Si-terminated HfSi(210) (lattice constants b < c < a) with adsorbed SiH3OCH3 was studied in rev-vdW-DF2, where its r_max(Si–H), adsorbate-internal bonds equals 1.66 angstrom.